At the DFT (PBE) level, indium aluminum magnesium oxide (InAlMgO4) (R3m) shows a direction-averaged hole mass mh (harmonic mean) of 2.708 m0.
According to DFT (PBEsol), potassium chromium silver bromide (K2CrAgBr6) (Fm-3m) has a formation energy per atom of -1.16 eV per atom.